Calculated properties

β-germanium nitride(0001) surface [P63/m, hexagonal], thickness t = 7.8 Å by GGA-PBEsol → ionization energy 5.97 eV
Ta2PdS6 [C2/m], sheet, 1 layer by rSCAN → vacuum work function 5.65 eV